Computed values

At the r2SCAN+rVV10 level, LuInSe2 (R-3m) shows a total magnetic moment per atom of 0.00 Bohr magnetons per atom.
At the AFQMC on cohesion (against r2SCAN) level, MgCN3H3 (P63/m) shows a ΔE_coh (AFQMC − DFT) of -0.01 eV atom⁻¹.
At the hybrid DFT (HSE06) level, In2GaAl2P5 (I-4m2) shows a computed minimum direct band gap of 2.20 eV.
According to DFT (r2SCAN), NbN (Fm-3m) has a ρ_calc of 8.27 g/cm3, a ΔE vs. competing phases of 231 meV atom⁻¹, an E_coh per atom of 6.72 eV atom⁻¹ and a total density of states (TDOS) at EF of 0.43 per eV per atom. Experimentally, it has a density of 8.43 g/cm³ (B1 (NaCl)) and a cohesive energy of 7.405 eV per atom (NaCl type).
According to DFT (r2SCAN), SrAgPb (P-6m2) has a formation enthalpy of -0.49 eV atom⁻¹.
According to DFT (r2SCAN), Li8GdAg (C2/m) has a ρ_calc of 2.50 g/cm3, a ΔE vs. competing phases of 34 meV atom⁻¹, an E_coh per atom of 1.97 eV atom⁻¹ and a total density of states (TDOS) at EF of 0.44 per eV per atom.
At the DFT (r2SCAN) level, WReB (Fddd) shows a ρ_calc of 17.79 g/cm3, an E_coh per atom of 7.49 eV atom⁻¹ and a total density of states (TDOS) at EF of 0.38 per eV per atom.
At the DFT (r2SCAN) level, KIrSn4 (I4/mcm) shows a ρ_calc of 6.69 g/cm3, an E_coh per atom of 3.73 eV atom⁻¹ and a total density of states (TDOS) at EF of 0.13 per eV per atom.
According to DFT (r2SCAN), La2BeO4 (P21/m) has a ρ_calc of 6.08 g/cm3, a ΔE vs. competing phases of 64 meV atom⁻¹ and an E_coh per atom of 6.71 eV atom⁻¹.
According to hybrid DFT (HSE06), SrSiF6 (R-3m) has a computed band-gap energy of 9.93 eV.
At the r2SCAN+rVV10 level, NaCaLa2Sb3 (Cc) shows a volume per atom of 32.0 Å³/atom.
At the DFT (r2SCAN) level, La3NbSb5 (P63/mcm) shows a ρ_calc of 7.35 g/cm3, a ΔE vs. competing phases of 62 meV atom⁻¹, an E_coh per atom of 4.51 eV atom⁻¹ and a total density of states (TDOS) at EF of 0.42 per eV per atom.
According to DFT (PBE), Ta9Os5Rh2Ir4 (I-4) has a formation enthalpy of -0.40 eV atom⁻¹.
At the DFT (r2SCAN) level, SrLu2O4 (Fd-3m) shows a ρ_calc of 7.46 g/cm3, a ΔE vs. competing phases of 38 meV atom⁻¹ and an E_coh per atom of 6.67 eV atom⁻¹.
According to DFT (r2SCAN), B2 PdAl has a bulk modulus B0 of 172 GPa.
According to DFT (r2SCAN), HgMn(SCN)4 (I-4) has a formation enthalpy of 0.05 eV atom⁻¹.